First-principles data

Within r2SCAN meta-GGA, a Zn atom (bonded to 4 O at 1.96 to 2.15 Å) in amorphous gallium zinc oxide with an atomic Ga:Zn ratio of 1:5 (undefected host, quenched structure no. 7) (remark: such values missed their lab check; a learned potential made the glass) is found to have a ⁶⁷Zn NQCC (C_Q) of -15.3 MHz and an electric field gradient asymmetry parameter of 0.38.
A Zn atom (bonded to 3 O at 1.86 to 1.94 Å) in amorphous indium zinc oxide with an atomic In:Zn ratio of 1:5 (undefected host, quenched structure no. 4) was studied in r2SCAN meta-GGA (remark: such values missed their lab check; a learned potential made the glass), where its ⁶⁷Zn NQCC (C_Q) equals 52.4 MHz and its electric field gradient asymmetry parameter equals 0.43.
Within LAK on r²SCAN geometries, a Zn atom (bonded to 5 O; 3.79 Å from the defect) at an O vacancy (charge +2; the missing O was bonded to 2 In and 2 Zn; nearest metals Zn at 2.1 Å, Zn at 2.3 Å, In at 2.4 Å, In at 2.4 Å and Zn at 2.8 Å) in amorphous indium zinc oxide with an atomic In:Zn ratio of 1:2 (remark: such values missed their lab check; a learned potential made the glass; includes a lasting rearrangement of the glass) is found to have a ⁶⁷Zn NQCC (C_Q) of 18.2 MHz.
Within LAK on r²SCAN geometries, a Zn atom (bonded to 4 O; 3.70 Å from the defect) at interstitial H (charge +1; as a hydroxyl; nearest metals Zn at 2.3 Å, In at 2.5 Å, In at 2.5 Å, In at 2.7 Å and In at 2.8 Å) in amorphous indium zinc oxide with an atomic In:Zn ratio of 1:3 (remark: such values missed their lab check; a learned potential made the glass) is found to have a ⁶⁷Zn NQCC (C_Q) of 36.6 MHz.
A Zn atom (bonded to 4 O; 3.43 Å from the defect) at interstitial H (charge -1; as H on metal; nearest metals Ga at 1.6 Å, Ga at 2.5 Å, Zn at 2.7 Å, Ga at 2.8 Å and Zn at 3.0 Å) in amorphous gallium zinc oxide with an atomic Ga:Zn ratio of 1:1 was studied in LAK on r²SCAN geometries (remark: such values missed their lab check; a learned potential made the glass; usually not the lowest form at this charge; includes a lasting rearrangement of the glass), where its ⁶⁷Zn NQCC (C_Q) equals 22.4 MHz.
A Zn atom (bonded to 4 O; to 5 O without the defect; 3.90 Å from the defect) at an O vacancy holding one H (charge +1; as H on metal; the missing O was bonded to 1 Ga and 3 Zn; nearest metals Ga at 1.8 Å, Zn at 2.0 Å, Zn at 2.3 Å, Zn at 3.1 Å and Ga at 3.4 Å) in amorphous gallium zinc oxide with an atomic Ga:Zn ratio of 1:2 was studied in r2SCAN meta-GGA (remark: such values missed their lab check; a learned potential made the glass; includes a lasting rearrangement of the glass), where its ⁶⁷Zn NQCC (C_Q) equals -16.7 MHz and its electric field gradient asymmetry parameter equals 0.51.